Q: What does r²SCAN molecular dynamics give for a struck Sb lattice atom in cubic GaSb (space group F-43m, #216) (17.2 eV PKA bonded to 4 Ga, 144-atom supercell, 0 K, recoil along [-0.08 -1 -0.75], 33° from the direction to a bonded neighbor, impact parameter 0.7 Å relative to the Sb atom 4.3 Å ahead, single trajectory)?
A: The ΔE_pot at 862.58 fs (relative to the pristine crystal) is 9.48 eV.

Task: estimate the r2SCAN result for vanadium (V, which isn't a vacancy) on Si's site next to interstitial F in 4H-SiC (space group P63mc) (in its lowest form at each charge) (remark: not checked against measurements).
Answer: (2-/-) thermodynamic transition level above the valence band edge 2.11 eV, linear pressure coefficient of ε(-1/-2) − E_VBM 13 meV/GPa and pressure coefficient of the depth of the (-1/-2) charge transition level below the conduction band edge -11 meV/GPa

Q: What does rev-vdW-DF2 give for Al(iPr-amd) adsorbed on Al-terminated Ni2Al3(10-11) (iPr-amd: N,N'-diisopropylacetamidinate)?
A: The r_max(C–N), adsorbate-internal bonds is 1.55 Å.

Q: What does ωB97X-D3(BJ) give for the homogeneous gas reaction in which MoO₂(CH₃)Cl and Al(CH₃)₃ swap ligands to yield MoO₂(CH₃)₂ and Al(CH₃)₂Cl?
A: The Δ_rS(298 K, 1 bar) is 3.0 J/(mol K) and the zero-point energy correction to the reaction enthalpy is 0.3 kJ mol⁻¹.

Task: estimate the DD-PBE0 on HSE06 geometries result for P on N's site next to P on N's site in wurtzite GaN (space group P63mc) (charge +1, spin 1/2, about Cs symmetry, nucleus: Ga with 3 N at 1.92 to 1.93 Å and 1 P at 2.24 Å, 2.24 Å from the atom with the most spin, mean of 2 alike) (remark: this charge is never the stable one).
Answer: ⁶⁹Ga quadrupole coupling constant 14.6 MHz and N↑ − N↓ in the atom's Voronoi cell 0.000 electrons

Task: estimate the ωB97M-V/SMD//B3LYP-D4 result for the first intermediate in the aqueous cleavage of the Si-N bond of Si(NH2)2(OH)-NHSiH3 (a cluster model of silicon nitride) by water (6 further explicit waters, in pure water, associative path; at this point: adduct).
Answer: Wiberg bond index of the Si–N bond to the leaving group 0.74, IAO partial charge of the central Si 1.74 e and IAO atomic charge on the departing N atom -1.19 e

Q: What does HSE06-D3(BJ)//r²SCAN+rVV10 give for the reaction PH3(g) → PH2* + H* (dissociative adsorption; PH2 goes to the Ga atom and H to the As atom) at two top atoms that face each other across a trough (bare Ga and bare As) on clean GaAs(110) (1.35 nm² cell) (remark: not checked against measurements)?
A: The binding energy before reaction (negative if bound) is -0.96 eV and the reaction energy from separated reactants to product is -0.42 eV.

Task: estimate the HSE06 at r²SCAN's lattice result for the aluminum–nitrogen complex (Al_{Sn}–N_{O}) in rutile SnO₂ (charge +4, C1 symmetry, local vibrational mode: the 2nd highest of 6 found about its light atoms, an asymmetric O-N-O stretch) (remark: its lab check passed, but had no case like this; the defect has a further local mode, which wasn't calculated).
Answer: harmonic frequency 1276 cm-1

Q: What does ωB97M(2) with measured sublimation enthalpies and rev-vdW-DF2's formation energy of the solid give for the reaction Co(iPr-dad)2(g) + 2 SiH4(g) → CoSi2(s) + 2 iPr-dad(g) + 4 H2(g) (iPr-dad: 1,4-diisopropyl-1,4-diazabutadiene) (remark: the same calculation in ωB97M-V missed its lab check)?
A: The reaction enthalpy at 298 K is -1.13 eV.

Task: estimate the r2SCAN result for a near-interface Ge dangling bond with two Si and one Ge back-bonds at SiO₂ on strain-relaxed Si₀.₇₅Ge₀.₂₅(001) (0.9 Å into the Si0.75Ge0.25 from interface 1, total charge 0, reaction: Ge-H → bare Ge + H in a nearby bond) (remark: one path at one site in one model; the products have a lower arrangement; the same calculation in HSE06 missed its lab check).
Answer: E_TS − E_FS 0.24 eV and E_FS − E_IS 1.87 eV

Q: What does r2SCAN give for a copper atom occupying a zirconium lattice site in monoclinic ZrO₂ (N↑ − N↓ equivalent to 1 μB at q = -2 and 0 μB at q = -3) (remark: the host also self-traps holes; such barriers missed their lab check, and real ones can be far lower)?
A: The non-radiative hole-capture barrier by Marcus theory, starting from charge state -3 is 1.49 eV.

Task: estimate the PBEsol on HSE06 geometries result for the carbon–tantalum complex (C_{O}–Ta_{Hf}) in m-HfO₂ (charge 0, spin 1/2, on the O site with 4 Hf at a mean 2.20 Å, about C1 symmetry, nucleus: O with 3 Hf at 2.13 to 2.29 Å and 1 Ta at 2.26 Å, 2.62 Å from the atom with the most spin) (remark: this charge is never the stable one).
Answer: ¹⁷O hyperfine coupling (A_xx + A_yy + A_zz)/3 -14.0 MHz, ¹⁷O dipolar hyperfine coupling T (A∥ = a_iso + 2T) -5.29 MHz, e²qQ/h for ¹⁷O -1.48 MHz and N↑ − N↓ in the atom's Voronoi cell 0.035 electrons

Task: estimate the r²SCAN on HSE06 geometries result for the beryllium–beryllium complex (Be_{C}–Be_{C}) in diamond (C) (charge 0, spin 1, about C3v symmetry, nucleus: C with 4 C at 1.52 to 1.55 Å, 1.52 Å from the atom with the most spin, mean of 6 alike) (remark: in a test radical the isotropic part was over 25% off the all-electron value).
Answer: ¹³C Fermi contact term a -1.80 MHz and axial component b of the carbon-13 hyperfine tensor (A∥ = a + 2b) 1.61 MHz

Task: estimate the transition-state theory on HSE06-D3(BJ)//r²SCAN+rVV10 with a ωB97M-V cluster correction result for the etch step (*Ge)Si(OH)3 + H2O(g) → *GeH + Si(OH)4(g) (H2O breaking the last Si-Ge back bond) on H-terminated Ge(111) (one H per surface Ge atom) (1.25 nm² supercell) (remark: r2SCAN+rVV10 missed its lab check on barriers).
Answer: base-10 logarithm of the reaction rate in s⁻¹ per unoccupied site, starting from the gaseous reactant at 1 Torr and 25 °C -12.1, base-10 logarithm of the reaction rate in s⁻¹ per unoccupied site, starting from the gaseous reactant at 1 Torr and 250 °C -6.1, base-10 logarithm of the reaction rate in s⁻¹ per unoccupied site, starting from the gaseous reactant at 1 Torr and 600 °C -2.8, log base 10 of the per-second reaction rate constant of the adsorbed species at 25 °C -8.4, log base 10 of the per-second reaction rate constant of the adsorbed species at 250 °C 0.4 and log base 10 of the per-second reaction rate constant of the adsorbed species at 600 °C 5.0

Task: estimate the r2SCAN result for an In atom (with a share of the trapped electrons; neighbours O at 2.21, 2.24 and 2.31 Å; nearest metal Zn at 2.84 Å; 2.73 Å from the defect) at interstitial H (charge -1; as a hydroxyl; nearest metals Zn at 2.3 Å, Zn at 2.4 Å, Zn at 2.4 Å, In at 2.7 Å and Zn at 2.8 Å) in amorphous In-Zn oxide (In:Zn = 1:3) (remark: a learned potential made the glass; it may ionize in a larger cell; metals trap two of the electrons, and in HSE06 such forms are almost never as stable as charge +1; includes a lasting rearrangement of the glass).
Answer: change in s-orbital occupation in the atomic sphere relative to the same atom in the defect-free structure 0.29

Task: estimate the r²SCAN+rVV10//rev-vdW-DF2 result for Rh(acac)(CO)₂(a) → Rh(acac)(CO)(a) + CO(a) over Rh(211) carrying a preadsorbed O layer of 7.9 per nm² (1.78 nm² cell, acac: acetylacetonate) (remark: the same calculation in rev-vdW-DF2 missed its lab check on clean surfaces' barriers; the surface itself rearranges; the slab's lower magnetic state isn't used).
Answer: activation barrier relative to the adsorbed reactant 0.56 eV

Q: What does rev-vdW-DF2 give for the band of the antisymmetric deformation of CH3 bonded to C (4 modes per cell) at the reacting site after the step Ru(dmbd)(CO)3 → Ru(dmbd)(CO)2* + CO* (dmbd = 2,3-dimethylbutadiene) on Mo(110) (clean) (1.1 nm² supercell) (remark: such values missed their lab check in r2SCAN+rVV10; the product may have lower forms)?
A: The harmonic freq. (intensity-weighted avg.) is 1433 cm-1.

Task: estimate the LC-ωPBE-D3(BJ)/SMD//B3LYP-D4 result for the cleavage of the Sc–O bond by aqueous HF₂⁻ in the ScCl₂(H₂O)-OSc(OH)₂(H₂O) cluster model of Sc₂O₃ (3 extra explicit H2O, [etchant] = 1 M, incoming ligand coordinates to the metal first) (remark: this method missed its lab check; includes the metal's uptake of water; the metal may hold too few waters; forms with a further bridge, which can be much lower, were left out).
Answer: free energy of the pre-reaction complex with respect to the isolated reactants at 25 °C -98.9 kJ mol⁻¹, ΔG_TS1 relative to the sum of the isolated reactants (Sc–F bond making, T = 25 °C) -71.3 kJ mol⁻¹, Gibbs free energy of the first intermediate (bond intact, new non-water ligand on the metal) relative to the separated reactants at 25 °C -133.8 kJ mol⁻¹, Gibbs energy at 25 °C of the second transition state, where the scandium–fluorine bond forms, referenced to infinitely separated reactants -103.9 kJ mol⁻¹, G_rel of intermediate 2 after coordination of a new non-water ligand to the metal and before bond cleavage (25 °C, reference: separated reactants) -155.4 kJ mol⁻¹ and G(TS3, 2 H transfers) − ΣG(isolated reactants) at 25 °C -119.1 kJ mol⁻¹

Task: estimate the PBEsol (partly with r²SCAN force constants) + T-matrix and Boltzmann transport result for a chromium interstitial defect in c-BN (with 1 × 10²⁰ cm⁻³ of charge-neutral defects) (remark: the same calculation in r2SCAN missed its lab check; may not be converged in the phonon mesh; from a small supercell, whose images affect the defect strongly; rough, as a distortion around the defect is nearly unstable).
Answer: phonon thermal conductivity at 300 K including only the defect's force-constant perturbation and not its mass 199 W/mK

Task: estimate the PBE0-D3(BJ)/SMD//B3LYP-D4 result for Si–N bond cleavage in SiF₃-NHBH₂ (a cluster model of SiBN) by F⁻ in aqueous solution (with 3 extra explicit water molecules and 1 M etchant, via an associative route) (remark: this method missed its lab check).
Answer: free energy of the pre-reaction complex with respect to the isolated reactants at 25 °C 21.7 kJ mol⁻¹, G(first intermediate, adduct) − G(separated reactants) at 25 °C -22.7 kJ mol⁻¹, Gibbs energy at 25 °C of the second transition state, where the silicon–oxygen bond forms, referenced to infinitely separated reactants -1.3 kJ mol⁻¹, Gibbs free energy of the second intermediate (adduct) relative to the separated reactants at 25 °C -6.6 kJ mol⁻¹, free energy of TS3 with respect to the isolated reactants at 25 °C for Si–N bond cleavage with 3 hydrogen transfers 47.7 kJ mol⁻¹ and ΔG(separated reactants → product complex) at 25 °C -67.2 kJ mol⁻¹

Q: What does r2SCAN give for an O atom (bonded to 2 In and 1 Ga; 2.87 Å from the defect) at an O vacancy holding one H (charge +1; as H on metal; the missing O was bonded to 1 In and 2 Ga; nearest metals Ga at 1.6 Å, Ga at 2.0 Å, In at 2.5 Å, Ga at 3.3 Å and Ga at 3.6 Å) in non-crystalline In-Ga oxide of metal composition In:Ga = 1:5 (remark: such values missed their lab check; a learned potential made the glass)?
A: The C_Q(¹⁷O) is 4.68 MHz and the quadrupolar asymmetry parameter η_Q is 0.76.

Task: estimate the HSE06 on r²SCAN geometries result for an O atom (bonded to 1 In and 2 Ga; 3.02 Å from the defect) at interstitial H (charge +1; as a hydroxyl; nearest metals Zn at 2.3 Å, Zn at 2.5 Å, Zn at 2.8 Å, Ga at 3.1 Å and Zn at 3.1 Å) in amorphous In-Ga-Zn-O (In:Ga:Zn = 3:1:2) (remark: such values missed their lab check; a learned potential made the glass).
Answer: C_Q(¹⁷O) 5.56 MHz

Q: What does harmonic transition-state theory on RPBE//rev-vdW-DF2 give for the reaction Co(CH2CHCH2)(CO)3* → Co(CO)3* + CH2CHCH2* on Co/Si-terminated CoSi(100) precovered with 5.1 CH3 per nm² (1.56 nm² cell) (remark: the barrier may be too high, as the path starts above the reactants' lowest state; may be too fast, as any rise to the separated fragments isn't counted)?
A: The log10(reaction probability per collision from the gas) at 300 °C, site blocking by the layer ignored is -30.9.

Task: estimate the rev-vdW-DF2 result for IrF₆ adsorbed on Ir(211) already carrying 7.3 CO adsorbates per square nanometre (1.09 nm² surface supercell) (remark: the layer has a lower arrangement that the search missed).
Answer: nearest-neighbour F_ads–Ir_surf distance 2.12 Å and r_max(Ir–F), adsorbate-internal bonds 2.02 Å